## Y2C3 (I-43d)
r²SCAN results
charge-current spin polarization P_j (majority spin positive): 0.00 %
lowest plasma frequency ω_p along any direction: 1.35 eV
intraband plasma frequency maximised over crystal directions: 1.35 eV
ρλ figure of merit: 55.8 10⁻¹⁶ Ω m²
ρλ along the best axis: 55.8 10⁻¹⁶ Ω m²
product of bulk resistivity and mean free path along the least favourable axis: 55.8 10⁻¹⁶ Ω m²

## intermetallic VWNi₆ (Pmm2, No. 25)
r²SCAN results
charge-current spin polarization P_j (majority spin positive): 0.00 %
lowest plasma frequency ω_p along any direction: 2.08 eV
intraband plasma frequency maximised over crystal directions: 3.91 eV
ρλ figure of merit: 14.7 10⁻¹⁶ Ω m²
ρλ along the best axis: 9.0 10⁻¹⁶ Ω m²
product of bulk resistivity and mean free path along the least favourable axis: 27.8 10⁻¹⁶ Ω m²

## Chevrel phase CaMo₆S₈
r2SCAN+rVV10 results
charge-current spin polarization P_j (majority spin positive): 0.00 %
root-mean-square Fermi speed ⟨v_F²⟩^(1/2): 1.69 10⁵ m/s
lowest plasma frequency ω_p along any direction: 1.55 eV
ρλ figure of merit: 35.0 10⁻¹⁶ Ω m²
ρλ along the best axis: 29.4 10⁻¹⁶ Ω m²
product of bulk resistivity and mean free path along the least favourable axis: 38.7 10⁻¹⁶ Ω m²

## Ti₂Si (titanium silicide) (I4/mcm, No. 140)
r²SCAN results
charge-current spin polarization P_j (majority spin positive): 0.00 %
lowest plasma frequency ω_p along any direction: 2.56 eV
intraband plasma frequency maximised over crystal directions: 3.88 eV
ρλ figure of merit: 20.0 10⁻¹⁶ Ω m²
ρλ along the best axis: 13.0 10⁻¹⁶ Ω m²
product of bulk resistivity and mean free path along the least favourable axis: 27.5 10⁻¹⁶ Ω m²

## intermetallic Sc₂Nb (C2/m, No. 12)
r²SCAN results
charge-current spin polarization P_j (majority spin positive): 0.00 %
lowest plasma frequency ω_p along any direction: 1.90 eV
intraband plasma frequency maximised over crystal directions: 3.21 eV
ρλ figure of merit: 21.3 10⁻¹⁶ Ω m²
ρλ along the best axis: 12.7 10⁻¹⁶ Ω m²
product of bulk resistivity and mean free path along the least favourable axis: 36.3 10⁻¹⁶ Ω m²

## Cs₂HgAlBr₆ (cesium mercury aluminum bromide) (Fm-3m, No. 225)
r2SCAN+rVV10 results
charge-current spin polarization P_j (majority spin positive): 0.00 %
root-mean-square Fermi speed ⟨v_F²⟩^(1/2): 5.60 10⁵ m/s
lowest plasma frequency ω_p along any direction: 2.06 eV
ρλ figure of merit: 66.1 10⁻¹⁶ Ω m²
ρλ along the best axis: 66.1 10⁻¹⁶ Ω m²
product of bulk resistivity and mean free path along the least favourable axis: 66.1 10⁻¹⁶ Ω m²

## NaTa2Se4 (Imm2)
r²SCAN results
charge-current spin polarization P_j (majority spin positive): 0.00 %
lowest plasma frequency ω_p along any direction: 1.09 eV
intraband plasma frequency maximised over crystal directions: 2.76 eV
ρλ figure of merit: 31.1 10⁻¹⁶ Ω m²
ρλ along the best axis: 21.7 10⁻¹⁶ Ω m²
product of bulk resistivity and mean free path along the least favourable axis: 98.4 10⁻¹⁶ Ω m²

## Zr₃InN (zirconium indium nitride) (Pm-3m, No. 221)
r²SCAN results
charge-current spin polarization P_j (majority spin positive): 0.00 %
lowest plasma frequency ω_p along any direction: 2.24 eV
intraband plasma frequency maximised over crystal directions: 2.24 eV
ρλ figure of merit: 22.7 10⁻¹⁶ Ω m²
ρλ along the best axis: 22.7 10⁻¹⁶ Ω m²
product of bulk resistivity and mean free path along the least favourable axis: 22.7 10⁻¹⁶ Ω m²

## Rh₄Si₃As (Pm, No. 6)
r²SCAN results
charge-current spin polarization P_j (majority spin positive): 0.00 %
lowest plasma frequency ω_p along any direction: 1.65 eV
intraband plasma frequency maximised over crystal directions: 5.16 eV
ρλ figure of merit: 26.5 10⁻¹⁶ Ω m²
ρλ along the best axis: 12.4 10⁻¹⁶ Ω m²
product of bulk resistivity and mean free path along the least favourable axis: 84.7 10⁻¹⁶ Ω m²

## intermetallic SrPtCd (Pnma, No. 62)
r²SCAN results
charge-current spin polarization P_j (majority spin positive): 0.00 %
lowest plasma frequency ω_p along any direction: 3.77 eV
intraband plasma frequency maximised over crystal directions: 4.29 eV
ρλ figure of merit: 21.3 10⁻¹⁶ Ω m²
ρλ along the best axis: 18.8 10⁻¹⁶ Ω m²
product of bulk resistivity and mean free path along the least favourable axis: 24.3 10⁻¹⁶ Ω m²

## Ti₄C₃ (titanium carbide) (C2/m, No. 12)
r²SCAN results
charge-current spin polarization P_j (majority spin positive): 0.00 %
lowest plasma frequency ω_p along any direction: 2.77 eV
intraband plasma frequency maximised over crystal directions: 3.57 eV
ρλ figure of merit: 17.8 10⁻¹⁶ Ω m²
ρλ along the best axis: 14.2 10⁻¹⁶ Ω m²
product of bulk resistivity and mean free path along the least favourable axis: 23.5 10⁻¹⁶ Ω m²

## intermetallic Nb₂Ru₃Zn (Cmmm, No. 65)
r²SCAN results
charge-current spin polarization P_j (majority spin positive): 0.00 %
lowest plasma frequency ω_p along any direction: 2.64 eV
intraband plasma frequency maximised over crystal directions: 3.72 eV
ρλ figure of merit: 25.6 10⁻¹⁶ Ω m²
ρλ along the best axis: 18.6 10⁻¹⁶ Ω m²
product of bulk resistivity and mean free path along the least favourable axis: 39.5 10⁻¹⁶ Ω m²

## intermetallic CuZnGa₄ (P4/mmm, No. 123)
r²SCAN results
charge-current spin polarization P_j (majority spin positive): 0.00 %
lowest plasma frequency ω_p along any direction: 4.68 eV
intraband plasma frequency maximised over crystal directions: 8.33 eV
ρλ figure of merit: 11.2 10⁻¹⁶ Ω m²
ρλ along the best axis: 9.1 10⁻¹⁶ Ω m²
product of bulk resistivity and mean free path along the least favourable axis: 20.8 10⁻¹⁶ Ω m²

## Pt5ZnGe (P4/mmm)
r²SCAN results
charge-current spin polarization P_j (majority spin positive): 0.00 %
lowest plasma frequency ω_p along any direction: 4.79 eV
intraband plasma frequency maximised over crystal directions: 5.50 eV
ρλ figure of merit: 10.5 10⁻¹⁶ Ω m²
ρλ along the best axis: 9.9 10⁻¹⁶ Ω m²
product of bulk resistivity and mean free path along the least favourable axis: 11.9 10⁻¹⁶ Ω m²

## Na₃Ba₂Si₂ (sodium barium silicide) (Cmmm, No. 65)
r²SCAN results
charge-current spin polarization P_j (majority spin positive): 0.00 %
lowest plasma frequency ω_p along any direction: 1.50 eV
intraband plasma frequency maximised over crystal directions: 4.28 eV
ρλ figure of merit: 26.9 10⁻¹⁶ Ω m²
ρλ along the best axis: 17.0 10⁻¹⁶ Ω m²
product of bulk resistivity and mean free path along the least favourable axis: 106.0 10⁻¹⁶ Ω m²

## LiZrSb (lithium zirconium antimonide) (P4/nmm, No. 129)
r2SCAN+D4 results
charge-current spin polarization P_j (majority spin positive): 0.00 %
root-mean-square Fermi speed ⟨v_F²⟩^(1/2): 3.63 10⁵ m/s
a-axis plasma frequency: 2.36 eV
unscreened plasma frequency along b: 2.36 eV
plasma frequency for light polarized along c: 3.13 eV
lowest plasma frequency ω_p along any direction: 2.36 eV